Relaxed structures from a DFT study of interstitial H at the P core of the Lomer edge dislocation in InP (F-43m)

They can include metastable forms and reference structures, such as a clean host or a free molecule. Learned potentials proposed many of the starting structures, and made any amorphous part.

The defect in the dipole's cell (HIn280P280, charge +1), relaxed in r2SCAN:
561
Lattice="20.6708 -20.9767 -2.0937 20.6722 20.9767 2.0832 0 0 16.707" pbc="T T T"
P 31.745 -5.109 -0.055
In 34.461 -0.628 -0.056
In 20.713 -18.761 -0.005
P 22.866 -17.259 -0.006
P 18.736 -17.21 -0.005
In 21.261 -12.776 -0.006
In 25.393 -12.806 -0.007
In 17.207 -12.648 -0.004
In 13.133 -12.446 -0.004
P 23.346 -11.264 -0.006
P 27.554 -11.349 -0.01
P 19.282 -11.205 -0.005
P 11.023 -11.097 -0.003
P 15.233 -11.099 -0.004
In 8.954 -6.919 -0.004
In 13.092 -6.918 -0.003
In 17.184 -6.836 -0.005
In 21.191 -6.747 -0.007
In 25.34 -6.749 -0.013
In 29.567 -6.672 0.013
In 33.873 -6.719 -0.042
P 11.023 -5.536 -0.003
P 6.937 -5.436 -0.004
P 15.11 -5.436 -0.003
P 19.12 -5.23 -0.004
P 23.227 -5.226 -0.004
P 27.403 -5.179 -0.01
P 36.005 -5.187 -0.011
In 9.651 -1.226 -0.004
In 12.388 -1.227 -0.004
In 1.585 -0.767 -0.004
In 5.733 -0.848 -0.003
In 16.303 -0.848 -0.006
In 20.444 -0.764 -0.009
In 24.626 -0.726 -0.021
In 38.731 -0.73 -0.022
P 20.248 -20.206 2.085
In 23.126 -15.785 2.083
In 19.005 -15.742 2.084
P 21.113 -14.252 2.083
P 25.282 -14.311 2.082
P 17.117 -14.085 2.084
In 19.292 -9.758 2.084
In 23.356 -9.764 2.082
In 27.535 -9.811 2.081
In 11.024 -9.692 2.085
In 15.217 -9.694 2.085
P 8.925 -8.325 2.085
P 13.123 -8.324 2.086
P 17.271 -8.256 2.085
P 25.448 -8.258 2.082
P 21.311 -8.222 2.083
P 29.626 -8.227 2.081
In 11.02 -4.128 2.085
In 7.071 -4.02 2.085
In 14.968 -4.021 2.086
In 32.366 -3.893 2.08
In 18.865 -3.77 2.084
In 22.939 -3.744 2.082
In 27.059 -3.717 2.081
In 36.277 -3.688 2.079
P 9.073 -2.575 2.086
P 12.966 -2.576 2.085
H 30.116 -2.488 2.079
P 5.267 -2.278 2.087
P 16.768 -2.277 2.084
P 20.834 -2.213 2.083
P 24.941 -2.188 2.082
P 38.417 -2.195 2.078
P 34.203 -2.093 2.08
P 28.843 -1.844 2.081
In 8.505 2.007 2.087
In 13.53 2.007 2.084
In 4.218 2.18 2.088
In 17.816 2.183 2.083
In 21.987 2.221 2.083
In 26.069 2.29 2.082
In 37.293 2.259 2.079
In 29.912 2.77 2.08
In 33.465 2.75 2.08
P 11.019 3.21 2.085
P 6.462 3.612 2.087
P 15.574 3.613 2.083
P 19.837 3.721 2.083
P 23.955 3.783 2.082
P 27.805 4.077 2.081
P 35.572 4.064 2.08
P 31.697 4.471 2.08
In 8.943 8.005 2.086
In 13.103 8.003 2.083
In 17.325 8.167 2.083
In 21.454 8.204 2.082
In 25.51 8.332 2.081
In 29.586 8.53 2.081
P 11.024 9.603 2.083
P 15.166 9.621 2.082
P 19.37 9.712 2.082
P 23.434 9.773 2.081
P 27.486 9.877 2.081
In 25.536 14.141 2.081
In 17.392 14.223 2.08
In 21.532 14.229 2.081
P 19.498 15.748 2.083
P 23.6 15.747 2.082
In 29.567 -6.671 4.149
In 20.714 -18.761 4.175
P 22.867 -17.259 4.172
P 18.738 -17.209 4.173
In 21.261 -12.776 4.172
In 25.393 -12.806 4.172
In 17.207 -12.649 4.172
In 13.133 -12.447 4.173
P 23.346 -11.264 4.171
P 27.554 -11.349 4.173
P 19.282 -11.205 4.172
P 11.024 -11.096 4.173
P 15.233 -11.099 4.173
In 8.955 -6.918 4.174
In 13.092 -6.918 4.174
In 17.184 -6.836 4.174
In 21.191 -6.747 4.173
In 25.34 -6.749 4.176
In 33.873 -6.719 4.202
P 11.023 -5.535 4.174
P 6.937 -5.435 4.174
P 15.11 -5.436 4.174
P 19.12 -5.229 4.172
P 23.227 -5.226 4.169
P 27.403 -5.179 4.172
P 36.005 -5.186 4.169
P 31.745 -5.109 4.216
In 9.651 -1.227 4.175
In 12.388 -1.227 4.174
In 1.585 -0.767 4.179
In 5.733 -0.848 4.176
In 16.303 -0.848 4.174
In 20.444 -0.764 4.176
In 24.626 -0.726 4.186
In 38.732 -0.73 4.179
In 34.461 -0.628 4.215
P 7.938 0.619 4.176
P 14.099 0.62 4.173
P 3.763 0.737 4.177
P 18.27 0.741 4.173
P 22.447 0.778 4.174
P 36.712 0.831 4.171
P 26.605 0.883 4.199
P 30.569 1.388 4.17
P 32.806 1.361 4.169
In 11.02 4.802 4.174
In 6.653 5.102 4.176
In 15.387 5.102 4.173
In 19.585 5.193 4.173
In 23.701 5.247 4.174
In 27.694 5.513 4.173
In 35.69 5.505 4.167
In 31.695 5.831 4.168
P 8.92 6.444 4.175
P 13.121 6.444 4.174
P 17.431 6.663 4.172
P 21.594 6.731 4.172
P 25.595 6.897 4.17
P 29.589 7.135 4.169
P 33.801 7.135 4.167
In 11.036 11.152 4.174
In 15.189 11.161 4.173
In 19.366 11.21 4.172
In 23.428 11.218 4.17
In 27.503 11.282 4.169
P 17.277 12.713 4.172
P 25.449 12.721 4.17
P 13.113 12.755 4.174
P 21.41 12.754 4.171
In 19.756 17.227 4.172
In 23.841 17.208 4.17
P 21.865 18.759 4.171
In 28.84 -0.521 4.295
P 20.239 -20.21 6.26
In 23.127 -15.784 6.261
In 19.007 -15.741 6.262
P 21.114 -14.25 6.26
P 25.283 -14.311 6.261
P 17.119 -14.084 6.261
In 19.292 -9.759 6.261
In 23.357 -9.764 6.261
In 27.546 -9.796 6.258
In 11.024 -9.691 6.262
In 15.217 -9.695 6.261
P 8.925 -8.324 6.262
P 13.123 -8.324 6.263
P 17.271 -8.256 6.262
P 25.447 -8.259 6.264
P 21.31 -8.223 6.262
P 29.625 -8.196 6.255
In 11.023 -4.128 6.262
In 7.067 -4.019 6.263
In 14.977 -4.019 6.263
In 18.889 -3.767 6.261
In 23 -3.743 6.26
In 27.243 -3.657 6.26
In 36.155 -3.671 6.26
In 31.722 -3.473 6.267
P 9.072 -2.577 6.263
P 12.972 -2.577 6.262
P 5.26 -2.28 6.264
P 16.784 -2.279 6.261
P 20.872 -2.22 6.259
P 25.031 -2.205 6.259
P 38.357 -2.208 6.257
P 29.352 -2.109 6.256
P 34.05 -2.118 6.269
In 8.506 2.007 6.264
In 13.533 2.007 6.263
In 4.218 2.181 6.266
In 17.819 2.182 6.263
In 21.992 2.22 6.267
In 26.063 2.292 6.293
In 37.295 2.259 6.263
In 29.918 2.776 6.266
In 33.47 2.756 6.257
P 11.02 3.209 6.263
P 6.462 3.612 6.265
P 15.576 3.613 6.262
P 19.84 3.72 6.262
P 23.955 3.788 6.269
P 27.805 4.077 6.263
P 35.578 4.067 6.256
P 31.701 4.476 6.258
In 8.943 8.005 6.263
In 13.104 8.003 6.264
In 17.326 8.167 6.262
In 21.455 8.204 6.262
In 25.51 8.332 6.26
In 29.587 8.53 6.257
P 11.025 9.603 6.265
P 15.167 9.621 6.264
P 19.37 9.712 6.262
P 23.435 9.773 6.259
P 27.486 9.877 6.258
In 25.536 14.141 6.258
In 17.391 14.224 6.265
In 21.532 14.229 6.26
P 19.498 15.748 6.26
P 23.6 15.747 6.259
In 20.711 -18.763 8.348
P 22.865 -17.26 8.348
P 18.736 -17.21 8.348
In 21.262 -12.775 8.349
In 25.397 -12.801 8.348
In 17.207 -12.649 8.35
P 23.347 -11.263 8.349
P 27.556 -11.342 8.347
P 19.283 -11.206 8.35
In 21.194 -6.743 8.349
In 25.348 -6.735 8.348
In 29.578 -6.642 8.345
P 19.123 -5.229 8.349
P 23.231 -5.225 8.348
P 27.409 -5.171 8.345
P 35.981 -5.177 8.347
P 31.693 -5.049 8.339
In 16.314 -0.849 8.35
In 20.467 -0.767 8.349
In 24.675 -0.731 8.35
In 38.715 -0.734 8.347
P 14.106 0.617 8.35
P 18.284 0.736 8.348
P 22.476 0.769 8.348
P 26.689 0.833 8.348
P 36.699 0.828 8.345
P 30.576 1.378 8.345
P 32.81 1.375 8.346
In 35.692 5.506 8.345
In 31.697 5.832 8.348
P 25.596 6.898 8.349
P 29.592 7.138 8.347
P 33.803 7.137 8.346
In 23.427 11.22 8.348
In 27.503 11.283 8.346
P 25.448 12.721 8.347
P 21.409 12.754 8.349
In 19.718 17.233 8.35
In 23.828 17.209 8.347
P 21.844 18.755 8.348
In 13.134 -12.445 8.35
P 11.026 -11.095 8.351
P 15.235 -11.098 8.35
In 8.954 -6.918 8.351
In 13.093 -6.918 8.351
In 17.186 -6.835 8.35
In 33.811 -6.643 8.351
P 11.023 -5.536 8.351
P 6.935 -5.436 8.351
P 15.111 -5.436 8.351
In 9.653 -1.226 8.351
In 12.391 -1.227 8.35
In 1.577 -0.768 8.354
In 5.729 -0.849 8.352
In 28.96 -0.639 8.355
In 34.434 -0.635 8.358
P 7.937 0.617 8.352
P 3.759 0.736 8.353
In 11.021 4.802 8.352
In 6.655 5.103 8.354
In 15.388 5.102 8.351
In 19.587 5.193 8.352
In 23.702 5.248 8.358
In 27.697 5.515 8.35
P 8.921 6.445 8.353
P 13.122 6.443 8.353
P 17.432 6.663 8.351
P 21.595 6.732 8.352
In 11.02 11.162 8.351
In 15.189 11.159 8.359
In 19.364 11.212 8.35
P 13.111 12.744 8.38
P 17.274 12.714 8.354
P 20.239 -20.21 10.436
In 23.128 -15.783 10.435
In 19.007 -15.742 10.435
P 21.114 -14.251 10.436
P 25.284 -14.309 10.435
P 17.119 -14.084 10.438
In 19.293 -9.758 10.438
In 23.36 -9.76 10.436
In 27.547 -9.792 10.435
In 11.024 -9.691 10.44
In 15.218 -9.694 10.439
P 8.924 -8.324 10.439
P 13.123 -8.324 10.44
P 17.272 -8.255 10.438
P 25.449 -8.253 10.435
P 21.311 -8.221 10.437
P 29.622 -8.195 10.434
In 11.023 -4.128 10.439
In 7.067 -4.018 10.439
In 14.978 -4.018 10.439
In 18.892 -3.766 10.437
In 23.006 -3.738 10.436
In 27.251 -3.658 10.435
In 36.138 -3.66 10.433
In 31.694 -3.5 10.434
P 9.073 -2.577 10.439
P 12.972 -2.577 10.439
P 5.258 -2.281 10.44
P 16.786 -2.28 10.438
P 20.876 -2.22 10.437
P 25.039 -2.205 10.435
P 38.35 -2.208 10.432
P 29.359 -2.115 10.435
P 34.03 -2.117 10.433
In 8.506 2.006 10.44
In 13.537 2.005 10.438
In 4.217 2.18 10.441
In 17.827 2.179 10.437
In 22.007 2.215 10.436
In 26.098 2.257 10.435
In 37.292 2.256 10.432
In 29.916 2.763 10.434
In 33.471 2.761 10.434
P 11.021 3.208 10.439
P 6.461 3.611 10.441
P 15.582 3.61 10.438
P 19.851 3.715 10.437
P 23.98 3.769 10.436
P 27.809 4.073 10.434
P 35.579 4.069 10.433
P 31.695 4.472 10.434
In 8.943 8.01 10.441
In 13.099 8.008 10.439
In 17.324 8.168 10.44
In 21.451 8.209 10.437
In 25.511 8.335 10.435
In 29.589 8.533 10.435
P 11.021 9.61 10.442
P 15.164 9.621 10.446
P 19.367 9.715 10.439
P 23.434 9.775 10.436
P 27.487 9.88 10.435
In 25.532 14.142 10.435
In 17.371 14.236 10.439
In 21.523 14.233 10.437
P 19.486 15.749 10.437
P 23.595 15.747 10.435
In 20.714 -18.761 12.521
P 22.867 -17.259 12.523
P 18.738 -17.209 12.524
In 21.261 -12.776 12.524
In 25.396 -12.802 12.524
In 17.207 -12.649 12.527
In 13.133 -12.447 12.527
P 23.346 -11.264 12.523
P 27.556 -11.343 12.523
P 19.282 -11.206 12.526
P 11.024 -11.097 12.528
P 15.233 -11.1 12.527
In 8.953 -6.917 12.527
In 13.093 -6.917 12.528
In 17.186 -6.834 12.526
In 21.194 -6.743 12.524
In 25.348 -6.735 12.522
In 29.577 -6.642 12.524
In 33.811 -6.643 12.516
P 11.023 -5.535 12.528
P 6.935 -5.435 12.527
P 15.111 -5.435 12.528
P 19.123 -5.228 12.526
P 23.231 -5.225 12.524
P 27.409 -5.17 12.525
P 35.981 -5.177 12.519
P 31.693 -5.049 12.529
In 9.653 -1.226 12.527
In 12.391 -1.227 12.527
In 1.577 -0.768 12.528
In 5.729 -0.849 12.528
In 16.314 -0.849 12.526
In 20.467 -0.767 12.525
In 24.674 -0.731 12.521
In 38.715 -0.734 12.517
In 28.96 -0.639 12.514
In 34.434 -0.635 12.508
P 7.937 0.617 12.528
P 14.106 0.617 12.527
P 3.758 0.736 12.529
P 18.285 0.736 12.525
P 22.476 0.769 12.524
P 26.689 0.833 12.523
P 36.699 0.829 12.519
P 30.576 1.377 12.523
P 32.81 1.375 12.522
In 11.02 4.803 12.527
In 6.654 5.103 12.529
In 15.387 5.102 12.524
In 19.588 5.191 12.523
In 23.702 5.248 12.514
In 27.698 5.515 12.519
In 35.692 5.506 12.522
In 31.697 5.832 12.52
P 8.92 6.445 12.528
P 13.12 6.444 12.526
P 17.433 6.66 12.524
P 21.595 6.732 12.521
P 25.597 6.898 12.521
P 29.592 7.138 12.522
P 33.803 7.136 12.521
In 11.021 11.174 12.527
In 15.171 11.18 12.526
In 19.357 11.216 12.526
In 23.424 11.221 12.524
In 27.501 11.284 12.524
P 17.267 12.719 12.526
P 25.446 12.721 12.523
P 13.094 12.776 12.527
P 21.405 12.756 12.525
In 19.711 17.235 12.525
In 23.825 17.21 12.524
P 21.841 18.754 12.524
P 20.248 -20.206 14.611
In 23.126 -15.785 14.612
In 19.005 -15.742 14.613
P 21.113 -14.252 14.613
P 25.282 -14.311 14.611
P 17.117 -14.085 14.615
In 19.292 -9.759 14.614
In 23.357 -9.765 14.611
In 27.546 -9.796 14.612
In 11.023 -9.692 14.616
In 15.217 -9.695 14.614
P 8.924 -8.325 14.615
P 13.122 -8.325 14.616
P 17.271 -8.256 14.614
P 25.447 -8.259 14.607
P 21.31 -8.223 14.612
P 29.625 -8.197 14.614
In 11.022 -4.127 14.616
In 7.067 -4.019 14.615
In 14.977 -4.019 14.616
In 18.889 -3.767 14.614
In 23 -3.743 14.612
In 27.243 -3.657 14.609
In 36.155 -3.671 14.605
In 31.722 -3.473 14.6
P 9.072 -2.577 14.615
P 12.972 -2.577 14.616
P 5.26 -2.28 14.617
P 16.784 -2.279 14.615
P 20.872 -2.22 14.614
P 25.031 -2.205 14.612
P 38.357 -2.208 14.606
P 29.352 -2.109 14.613
P 34.051 -2.118 14.597
In 8.506 2.007 14.616
In 13.532 2.007 14.613
In 4.218 2.181 14.617
In 17.819 2.182 14.611
In 21.992 2.219 14.606
In 26.063 2.292 14.578
In 37.295 2.259 14.601
In 29.918 2.776 14.602
In 33.47 2.756 14.611
P 11.019 3.209 14.615
P 6.462 3.612 14.617
P 15.576 3.612 14.613
P 19.841 3.719 14.612
P 23.955 3.787 14.603
P 27.805 4.077 14.606
P 35.578 4.067 14.611
P 31.701 4.476 14.61
In 8.942 8.009 14.615
In 13.099 8.007 14.614
In 17.324 8.167 14.61
In 21.454 8.204 14.61
In 25.51 8.332 14.61
In 29.587 8.53 14.611
P 11.021 9.609 14.613
P 15.165 9.621 14.606
P 19.369 9.712 14.611
P 23.434 9.773 14.611
P 27.486 9.877 14.611
In 25.532 14.143 14.611
In 17.371 14.236 14.613
In 21.523 14.233 14.613
P 19.485 15.749 14.613
P 23.594 15.747 14.612
In 28.84 -0.519 16.574
P 7.938 0.619 16.705
P 14.099 0.62 16.703
P 3.763 0.737 16.705
P 18.27 0.74 16.701
P 22.447 0.778 16.699
P 36.712 0.831 16.693
P 26.605 0.883 16.672
P 30.569 1.389 16.698
P 32.806 1.36 16.698
In 11.019 4.802 16.703
In 6.654 5.102 16.705
In 15.386 5.102 16.701
In 19.584 5.193 16.7
In 23.701 5.247 16.697
In 27.693 5.512 16.696
In 35.69 5.505 16.699
In 31.695 5.83 16.7
P 8.92 6.445 16.703
P 13.121 6.443 16.701
P 17.43 6.663 16.7
P 21.594 6.731 16.7
P 25.594 6.897 16.699
P 29.589 7.135 16.7
P 33.801 7.135 16.699
In 11.02 11.162 16.704
In 15.189 11.158 16.694
In 19.364 11.21 16.7
In 23.427 11.219 16.699
In 27.502 11.282 16.699
P 13.111 12.744 16.674
P 17.275 12.713 16.698
P 25.448 12.721 16.699
P 21.409 12.754 16.699
In 19.718 17.233 16.701
In 23.828 17.209 16.7
P 21.844 18.755 16.701
